| Formula | Space group | Case | expt. | Theory | Remark | Result |
|---|---|---|---|---|---|---|
| tetragonal NaK4Cl5 | I4/m, #87 | at 4 GPa | - | SevenNet-0 (machine-learned potential) | - | average volume per atom 26.3 A^3/atom |
| germanium-I | - | - | highest zone-centre phonon 300.7 cm⁻¹ (diamond, single crystal, 298 K, Raman scattering) | MS2 | without LO-TO splitting | highest-frequency Γ mode without LO–TO splitting 302 1/cm |
| orthorhombic AlGaInAs3 | Imm2, #44 | - | - | DFT (LDA) | doubtful: it includes the strain energy of another functional's geometry | formation energy from the elements -0.31 eV per atom |
| trigonal dilithium hexafluorozirconate | - | - | - | RPBE | doubtful | conduction-band effective mass 4.92 m_0 |